amorphous oxide of In and Ga in the atomic ratio 1:1, O atom (neighbours Ga at 1.90 Å (which has 4 O), Ga at 1.93 Å (4 O), Ga at 1.98 Å (5 O); 2.38 Å from the defect) at an O vacancy (charge 0; the missing O was bonded to 3 Ga; nearest metals Ga at 1.5 Å, Ga at 1.6 Å, Ga at 2.4 Å, In at 3.4 Å and Ga at 3.4 Å), broadening width 1 eV, energies corrected to reproduce the experimental peak in ZnO | LAK with a full core hole on r²SCAN geometries (remark: not checked against measurements; a learned potential made the glass) | peak cross-section of the O K-edge absorption (the only peak): 1.27 Mb
a-InGaZnO (In:Ga:Zn = 1:1:4), O atom (neighbours Ga at 1.89 Å (which has 4 O), Zn at 1.95 Å (4 O), Zn at 2.12 Å (5 O), Zn at 2.17 Å (4 O)), non-defective cell, melt-quench realization 5, spectrum broadened by 1 eV, photon energies calibrated using the experimental ZnO peak | r²SCAN with half a core hole (remark: not checked against measurements; a learned potential made the glass) | peak cross-section of the O K-edge absorption (the only peak): 1.45 Mb
amorphous Ga-Zn oxide (Ga:Zn = 5:1), O atom (neighbours Ga at 1.84 Å (which has 4 O), Ga at 1.92 Å (5 O), Ga at 1.97 Å (5 O)), defect-free, quenched sample 3, rearranged to a lower form, 1 eV broadening, energy scale calibrated to ZnO's measured peak | LAK with a full core hole on r²SCAN geometries (remark: not checked against measurements; a learned potential made the glass) | peak cross-section of the O K-edge absorption (the only peak): 1.32 Mb
a-InGaZnO (In:Ga:Zn = 1:1:2), O atom (neighbours Zn at 1.89 Å (which has 4 O), Zn at 1.91 Å (4 O), In at 2.03 Å (6 O)), non-defective cell, melt-quench realization 5, spectrum broadened by 1 eV, photon energies calibrated using the experimental ZnO peak | r²SCAN with half a core hole (remark: not checked against measurements; a learned potential made the glass) | peak cross-section of the O K-edge absorption (1st of 6 peaks): 0.99 Mb | peak cross-section of the O K-edge absorption (2nd of 6 peaks): 0.86 Mb | peak cross-section of the O K-edge absorption (3rd of 6 peaks): 0.80 Mb | peak cross-section of the O K-edge absorption (4th of 6 peaks): 0.71 Mb | peak cross-section of the O K-edge absorption (5th of 6 peaks): 0.56 Mb | peak cross-section of the O K-edge absorption (6th of 6 peaks): 0.53 Mb
amorphous oxide of In and Ga in the atomic ratio 1:5, O atom (neighbours Ga at 1.85 Å (which has 5 O), Ga at 1.88 Å (5 O), Ga at 1.94 Å (4 O); 2.62 Å from the defect) at an O vacancy (charge 0; the missing O was bonded to 3 Ga; nearest metals Ga at 1.5 Å, Ga at 1.6 Å, Ga at 2.1 Å, Ga at 3.3 Å and Ga at 3.4 Å), broadening width 1 eV, energies corrected to reproduce the experimental peak in ZnO | r²SCAN with half a core hole (remark: not checked against measurements; a learned potential made the glass) | peak cross-section of the O K-edge absorption (1st of 3 peaks): 1.16 Mb | peak cross-section of the O K-edge absorption (2nd of 3 peaks): 0.73 Mb | peak cross-section of the O K-edge absorption (3rd of 3 peaks): 0.67 Mb
a-InGaZnO (In:Ga:Zn = 1:4:1), O atom (neighbours Ga at 1.84 Å (which has 4 O), Ga at 1.87 Å (4 O), Ga at 1.88 Å (4 O); 2.55 Å from the defect) at an O vacancy (charge 0; the missing O was bonded to 3 Ga; nearest metals Ga at 1.4 Å, Ga at 1.7 Å, Ga at 2.4 Å, Ga at 3.5 Å and In at 3.6 Å), broadening width 1 eV, energies corrected to reproduce the experimental peak in ZnO | r²SCAN with half a core hole (remark: not checked against measurements; a learned potential made the glass) | peak cross-section of the O K-edge absorption (the only peak): 1.32 Mb
amorphous oxide of In and Zn in the atomic ratio 2:1, O atom (neighbours Zn at 1.91 Å (which has 4 O), In at 2.09 Å (6 O), In at 2.18 Å (6 O), In at 2.64 Å (5 O)), non-defective cell, melt-quench realization 6, spectrum broadened by 1 eV, photon energies calibrated using the experimental ZnO peak | r²SCAN with half a core hole (remark: not checked against measurements; a learned potential made the glass) | peak cross-section of the O K-edge absorption (1st of 2 peaks): 1.08 Mb | peak cross-section of the O K-edge absorption (2nd of 2 peaks): 0.78 Mb
low-density amorphous structure of InGaZnO4 at 5.24 grams per cubic centimetre, O atom (neighbours Ga at 1.81 Å (which has 4 O), Zn at 1.87 Å (3 O), Zn at 1.98 Å (4 O)), non-defective cell, melt-quench realization 6, spectrum broadened by 1 eV, photon energies calibrated using the experimental ZnO peak | LAK with a full core hole on r²SCAN geometries (remark: not checked against measurements; a learned potential made the glass) | peak cross-section of the O K-edge absorption (1st of 3 peaks): 1.06 Mb | peak cross-section of the O K-edge absorption (2nd of 3 peaks): 1.06 Mb | peak cross-section of the O K-edge absorption (3rd of 3 peaks): 0.58 Mb